Computed values

crystal, space group, system, functional, remark, result
ordered Cd0.25Zn0.75Se, R3m, under biaxial strain of -1.2% in the (11-20) plane, PBEsol, -, "energy relative to the unstrained cell 2.315 meV/atom; mean in-plane stress, positive in tension -1.306 GPa"
WN2, Fd-3m, under biaxial strain of +1.2% in the (001) plane, PET-OMAD-S (machine-learned potential), -, "energy relative to the unstrained cell 1.898 meV/atom; mean in-plane stress, positive in tension 1.002 GPa"
BaCF, C2/m, +1.2% biaxial strain in the (001) plane, PET-MAD-S 1.6 (machine-learned potential), -, "energy relative to the unstrained cell 1.616 meV/atom; mean in-plane stress, positive in tension 0.945 GPa"
GaAlB2N4, Pm, under biaxial strain of +3% in the (010) plane, PET-OMat-S (machine-learned potential), -, "energy relative to the unstrained cell 28.21 meV/atom; mean in-plane stress, positive in tension 17.24 GPa"
NaLiSrSiO4, I-4, "-3% biaxial strain in the (001) plane, other dimensions held", r2SCAN+D4, -, "energy relative to the unstrained cell 17.48 meV/atom; mean in-plane stress, positive in tension -8.573 GPa"
2H delafossite AgAlO2, -, +0.75% uniaxial deformation along [1-100], OFR2, -, "energy relative to the unstrained cell 0.470 meV/atom; uniaxial stress, positive in tension 1.966 GPa"
cubic Mn2FeGa, -, under biaxial strain of -1% in the (001) plane, HSE12, doubtful, "energy relative to the unstrained cell 0.478 meV/atom; mean in-plane stress, positive in tension -0.234 GPa"
ZrS, P4/nmm, +2% biaxial strain in the (001) plane, PET-MAD-S 1.6 (machine-learned potential), -, "energy relative to the unstrained cell 12.11 meV/atom; mean in-plane stress, positive in tension 4.747 GPa"
CdZn5S4Se2, P3m1, +3.38% shear strain between [11-20] and [1-100], Stillinger-Weber (force field), -, energy relative to the unstrained cell 2.488 meV/atom; shear stress 1.089 GPa
OsGa3, P42/mnm, under biaxial strain of -1.2% in the (001) plane, PET-OMat-S (machine-learned potential), -, "energy relative to the unstrained cell 3.266 meV/atom; mean in-plane stress, positive in tension -2.390 GPa"
ordered Mg0.5Zn0.5Te, I-42d, under biaxial strain of -1% in the (110) plane, PBEsol, -, "energy relative to the unstrained cell 1.315 meV/atom; mean in-plane stress, positive in tension -0.688 GPa"
delafossite CuAlO2, R-3m, -0.8% uniaxial deformation along [11-20], AM05, -, "energy relative to the unstrained cell 0.459 meV/atom; uniaxial stress, positive in tension -2.220 GPa"
AgAlS2, P3m1, "(10-10) in-plane biaxial strain of +1%, no out-of-plane cell relaxation", PBEsol, -, "energy relative to the unstrained cell 2.314 meV/atom; mean in-plane stress, positive in tension 2.124 GPa"
MgCd3S2Se2, R3m, under biaxial strain of +1% in the (0001) plane, LDA, -, "energy relative to the unstrained cell 1.607 meV/atom; mean in-plane stress, positive in tension 1.298 GPa"
ordered Sn0.5Ge0.5, P-3m1, under biaxial strain of +1.6% in the (0001) plane, SevenNet-0 (machine-learned potential), -, "energy relative to the unstrained cell 2.213 meV/atom; mean in-plane stress, positive in tension 0.753 GPa"
Ba2GaNbO6, Fm-3m, under biaxial strain of -1.5% in the (111) plane, PBEsol, -, "energy relative to the unstrained cell 6.585 meV/atom; mean in-plane stress, positive in tension -5.563 GPa"
Sc2PbTiO6, R3, "(0001) in-plane biaxial strain of +3.6%, no out-of-plane cell relaxation", r²SCAN, -, "energy relative to the unstrained cell 38.78 meV/atom; mean in-plane stress, positive in tension 12.83 GPa"
Al2CS, P-4m2, sheared by +6.75% between the [001] and [110] axes, r²SCAN, -, energy relative to the unstrained cell 19.96 meV/atom; shear stress 6.252 GPa
BaLuO6I, P312, under biaxial strain of +2% in the (0001) plane, MACE-MPA-0 (machine-learned potential), -, "energy relative to the unstrained cell 8.409 meV/atom; mean in-plane stress, positive in tension 3.832 GPa"
KInC2O6, R-3, under biaxial strain of +0.8% in the (0001) plane, TM, -, "energy relative to the unstrained cell 0.435 meV/atom; mean in-plane stress, positive in tension 0.820 GPa"
ordered Ga0.25Al0.75N, P-4m2, under biaxial strain of +2% in the (100) plane, PET-OMat-S (machine-learned potential), -, "energy relative to the unstrained cell 11.34 meV/atom; mean in-plane stress, positive in tension 8.087 GPa"
AlB2N3, Imm2, -1% uniaxial deformation along [010], PET-OMAD-S (machine-learned potential), -, "energy relative to the unstrained cell 1.239 meV/atom; uniaxial stress, positive in tension -5.580 GPa"
ordered InAs0.8Sb0.2, I-4m2, "uniaxial strain ∥ [001]: +2.4%, transverse dimensions constant", r²SCAN, -, "energy relative to the unstrained cell 4.093 meV/atom; uniaxial stress, positive in tension 1.813 GPa"
SiC, P42/mnm, -0.8% biaxial strain in the (001) plane, PBEsol, -, "energy relative to the unstrained cell 2.142 meV/atom; mean in-plane stress, positive in tension -3.741 GPa"